transition-state theory with Eckart tunneling on ωB97M-V//ωB97X-D3(BJ) predicts that the gas-phase silylation Ru(C2H5)Cp(CO)2 + SiH4 → Ru(C2H5)(SiH3)(CO)2 + CpH (remark: not checked against measurements) has a base-10 logarithm of the limiting high-pressure rate constant k$_∞$ in cm³ molecule⁻¹ s⁻¹ at 100 °C of -39.7, a base-10 logarithm of the limiting high-pressure rate constant k$_∞$ in cm³ molecule⁻¹ s⁻¹ at 200 °C of -34.2, a base-10 logarithm of the limiting high-pressure rate constant k$_∞$ in cm³ molecule⁻¹ s⁻¹ at 300 °C of -30.5 and a base-10 logarithm of the limiting high-pressure rate constant k$_∞$ in cm³ molecule⁻¹ s⁻¹ at 400 °C of -27.9.
transition-state theory with Eckart tunneling on r2SCAN-D4//ωB97X-D3(BJ) predicts that the gas-phase reaction RhCl(CO)$_2$ + HCOOH → Rh(HCOO)(CO)$_2$ + HCl (remark: the same calculation in ωB97M-V missed its lab check on rates; overstated, as the saddle lies below the reactants) has a base-10 logarithm of the limiting high-pressure rate constant k$_∞$ in cm³ molecule⁻¹ s⁻¹ at 100 °C of -10.2, a base-10 logarithm of the limiting high-pressure rate constant k$_∞$ in cm³ molecule⁻¹ s⁻¹ at 200 °C of -11.2, a base-10 logarithm of the limiting high-pressure rate constant k$_∞$ in cm³ molecule⁻¹ s⁻¹ at 300 °C of -11.8 and a base-10 logarithm of the limiting high-pressure rate constant k$_∞$ in cm³ molecule⁻¹ s⁻¹ at 400 °C of -12.3.